compound	symmetry	case	theory	result
SrNi₂Al	P6₃/mmc	-	r2SCAN	wavelength at the reflectance minimum 420 nm; reflectance R(λ_dip) 47 %
Hg₃USe₂Cl₆	C2/m	-	r2SCAN+rVV10	spin splitting between the valence band edges 1.47 eV; absolute difference between majority- and minority-spin CBM energies 0.00 eV
C₉H₇ClN₂	P1̄	-	r2SCAN+rVV10	mean Bader effective charge QB of C 0.25 e; mean Bader effective charge QB of H 0.07 e; mean Bader effective charge QB of N -1.27 e; mean Bader effective charge QB of Cl -0.24 e
Rb₃CePr₂Se₆	C2/m	-	r2SCAN+rVV10	μ_Ce (excl. Pr 4f moments) 1.01 Bohr magnetons
Cu₂AuGa₂	C2/m	-	r2SCAN	reflectance at 450 nm 64 %; reflectance at 550 nm 69 %; reflectance at 633 nm 72 %; reflectance at 650 nm 72 %
RbCd₃Br₇	C2/m	-	HSE06	calculated minimum vertical gap between the valence and conduction bands 3.10 eV; calculated band gap with SOC 3.05 eV
Hf₆ZnAl	P4/mmm	-	r2SCAN	Fermi-level DOS projected onto Hf 5d orbitals (per eV per Hf atom) 0.97; Fermi-level DOS projected onto Zn 3d orbitals (per eV per Zn atom) 0.016; Fermi-level DOS projected onto Al 3p orbitals (per eV per Al atom) 0.19
Fr₂TlFeF₆	Fm3̄m	-	r2SCAN+U	ΔHf -2.70 eV atom⁻¹
NaAmSe2	R-3m	-	r2SCAN+rVV10	volume magnetization μ0M 0.67 T; Fermi-level spin polarization 100 %
Ag2Nb4O11	Cc	-	r2SCAN	bulk modulus B 146 GPa
Hf₁₅SiO₃₂	P1	-	r2SCAN	mh* (⊥ bc plane) 2.7 m₀; b-axis hole effective mass 44 m₀
KLaSiO₄	Pnma	-	r2SCAN	K 3p orbital occupancy per atom 5.9; occupied K 3p band centre relative to the VBM -11.41 eV; La 5d orbital occupancy per atom 1.1; occupied La 5d band centre relative to the VBM -2.56 eV; La 4f orbital occupancy per atom 0.2; occupied La 4f band centre relative to the VBM -1.61 eV
Fe6OF11	Amm2	-	r2SCAN+U	pressure derivative of the band gap -8.4 meV/GPa; calculated derivative of the band gap with respect to ln V 0.96 eV; d ln μ/d ln V of the magnetic moment μ 0.08; bulk modulus (K) 114 GPa
FrFe(SO₄)₂	P3̄	-	r2SCAN+U	NN S–O separation 1.45 Å; NN Fe–O separation 2.01 Å; NN Fr–O separation 3.17 Å
VCuSb	I4/mmm	121Sb Mössbauer effect	r2SCAN	Sb Mössbauer isomer shift with respect to InSb 0.53 mm/s; quadrupolar coupling constant at the Sb nucleus 5.15 mm/s; EFG Vzz (Sb) -11.7 ×10²¹ V/m²; quadrupole asymmetry parameter for antimony 0.00
AgNb₄S₈	R3m	-	r2SCAN+rVV10	Fermi-level DOS projected onto Ag 4d orbitals (per eV per Ag atom) 0.020; Fermi-level DOS projected onto Nb 4d orbitals (per eV per Nb atom) 1.03; Fermi-level DOS projected onto S 3p orbitals (per eV per S atom) 0.14
ScMgRuPd	P4mm	-	r2SCAN	real relative permittivity (n² − k²) at 633 nm -8.0; imaginary permittivity ε″ at 633 nm 16
Ta₇Ir	Pm3̄	-	r2SCAN	ΔHf -0.27 eV atom⁻¹
Cs₃Fe₂F₉	P6₃/mmc	-	r2SCAN+U	NN Fe–F separation 1.87 Å; NN Cs–F separation 3.06 Å
Cs2CaThS4	P2/m	-	HSE06	calculated minimum vertical gap between the valence and conduction bands 3.11 eV; calculated band gap with SOC 2.97 eV; calculated minimum direct band gap with spin-orbit coupling 3.07 eV
ScHfZr2As4	P2/m	-	r2SCAN	reflectance at 450 nm 39 %; reflectance at 550 nm 36 %; reflectance at 633 nm 35 %; reflectance at 650 nm 35 %
CaLaY₂S₄	P2/m	-	r2SCAN	density of states at the Fermi level 0.41 per eV per atom
VRuAs	F4̄3m	-	r2SCAN	mean Bader effective charge QB of V 1.18 e; mean Bader effective charge QB of Ru -0.73 e; mean Bader effective charge QB of As -0.46 e
LaPt₃Al₆	P2₁/m	-	r2SCAN	plasma frequency 3.79 eV; Fermi velocity vF (rms) 5.33 ×10⁵ m/s; ρ0λ product 19.6 ×10⁻¹⁶ Ω m²; ωp,min 2.11 eV; Drude plasma energy (maximum over directions) 5.22 eV; product of bulk resistivity and mean free path (ρ0λ) along the optimal axis 10.3 ×10⁻¹⁶ Ω m²